First-principles data

| Formula | Case | Method | Remark | net unpaired spin inside the atomic Voronoi polyhedron [electrons] |
|---|---|---|---|---|
| zinc blende GaP | nearest-neighbor V<sub>P</sub>–Si<sub>Ga</sub> pair, charge +1, spin 1/2, about Cs symmetry, nucleus: Ga with 4 P at 2.35 to 2.39 Å, 3.91 Å from the atom with the most spin, mean of 2 alike | PBEsol on HSE06 geometries | this charge is never the stable one | 0.024 |